crystal  space group  theory  result
tetragonal Ca2NiPt3Ge4  P-4m2, #115  r²SCAN  ε2 at 3 eV excluding the intraband (Drude) term 6.1; ε2 at 5 eV excluding the intraband (Drude) term 6.1
tetragonal Ta3Ru  P4/mmm, #123  r²SCAN  DOS at EF with SOC 0.36 per eV per atom; E_coh with spin-orbit coupling 7.48 eV per atom
rhombohedral Sn3As2Te6  R-3m, #166  r2SCAN+rVV10  bulk modulus K 41 GPa
monoclinic La3Pt2Ge4  C2/m, #12  r²SCAN  mean atomic volume 23.3 Å³ per atom